DFT results

Within r2SCAN+rVV10, an In atom occupying a Ti lattice site (In_Ti) in S4SnTi in P-3m1 (site fraction 1/4) (remark: doubtful) is found to have a net spin magnetization integrated over the cell of 0.001 μB and a max. atomic spin moment m_s of 0.000 μB.
Within PBE, a Fe atom occupying a Ga lattice site (Fe_Ga) (next to 1 Ga, 2 Se and 1 Te) in Ga3SeTe2 in C2/m (site fraction 1/18) (remark: doubtful: the moment doesn't fit the electron count, so bands are partly filled on this k-mesh) is found to have a net spin magnetization integrated over the cell of 3.624 μB and a max. atomic spin moment m_s of 3.135 μB.
Within r2SCAN, a Sn atom occupying an As lattice site (Sn_As) (site 3 of 3) in Al2AsP in Cm (8.33% Sn substitution) (remark: doubtful) is found to have a net spin magnetization integrated over the cell of 1 μB.
A neutral In vacancy defect (Vac_In) in InN3Sc2 in Immm (30-atom simulation cell) was studied in PBEsol (remark: doubtful: the moment doesn't fit the electron count, so bands are partly filled on this k-mesh), where its net spin magnetization integrated over the cell equals 0.776 μB and its max. atomic spin moment m_s equals 0.061 μB.
A N atom occupying a S lattice site (N_S) (site 3 of 8) in S4SnZr in P3m1 (site fraction 1/24) was studied in PBE+D3(BJ) (remark: doubtful), where its net spin magnetization integrated over the cell equals 0.999 μB and its max. atomic spin moment m_s equals 0.509 μB.
Within PBEsol, a neutral Al vacancy defect (Vac_Al) (site 3 of 4) in Al4GaP5 in Cm (30-atom simulation cell) (remark: doubtful: the moment doesn't fit the electron count, so bands are partly filled on this k-mesh) is found to have a net spin magnetization integrated over the cell of 1.371 μB and a max. atomic spin moment m_s of 0.205 μB.
Neutral Ga on the Se site (Ga_Se) in Ga4S3Se in P3m1 (biaxially strained by -0.8% in the (0001) plane, cell of 32 atoms) was studied in LDA (remark: doubtful), where its net spin magnetization integrated over the cell equals 0.000 μB and its max. atomic spin moment m_s equals 0.000 μB.
A N atom occupying an O lattice site (N_O) (3-fold site) in GeHfO8Zr2 in I-4 (site fraction 1/16) was studied in revTPSS, where its net spin magnetization integrated over the cell equals 1 μB and its max. atomic spin moment m_s equals 0.509 μB.